* monoclinic BeBF5 [Cc]: r²SCAN, of the electrons alone, at long wavelengths birefringence 0.010, refractive index 1.333
* monoclinic PtSeO3 [C2/m]: r²SCAN, of the electrons alone birefringence 0.389, refractive index 2.244
* Cs2LaLuS4 [P-3m1]: r²SCAN, of the electrons alone birefringence 0.135, refractive index 2.150
* monoclinic AgSb2Se3Br [C2/m]: r²SCAN, of the electrons alone, at long wavelengths birefringence 1.444, refractive index 3.691
* NaAsF6 [R-3]: r²SCAN, of the electrons alone, at long wavelengths birefringence 0.004, refractive index 1.381
* BaPb2F6 [I4/mmm]: r²SCAN, of the electrons alone birefringence 0.019, refractive index 1.691
* orthorhombic VAgK2Se4 [Fddd]: r²SCAN, of the electrons alone, at long wavelengths birefringence 0.337, refractive index 2.343
* orthorhombic LuK2F5 [Cmcm]: r²SCAN, of the electrons alone, at long wavelengths birefringence 0.017, refractive index 1.438
* tetragonal ZrBa2N2Cl2 [I4/mmm]: r²SCAN, of the electrons alone birefringence 0.549, refractive index 2.404
* monoclinic MoCa3O6 [P2_1/c]: HSE06, of the electrons alone, at long wavelengths birefringence 0.039, refractive index 2.016
* hexagonal BeNaP [P6_3/mmc]: r²SCAN, of the electrons alone, at long wavelengths birefringence 0.385, refractive index 2.560
* fergusonite NbLuO4 [C2/c]: HSE06, of the electrons alone, at long wavelengths birefringence 0.112, refractive index 2.075
* tetragonal TlRbI4 [I4mm]: r²SCAN, of the electrons alone, at long wavelengths birefringence 1.049
* monoclinic Bi2LaS4Br [C2/m]: r²SCAN, of the electrons alone birefringence 0.314, refractive index 2.959
* I2O5 [P21/c]: r²SCAN, of the electrons alone, at long wavelengths birefringence 0.383, refractive index 2.192
* KI2O5F [P21]: r²SCAN, of the electrons alone, at long wavelengths birefringence 0.195, refractive index 1.772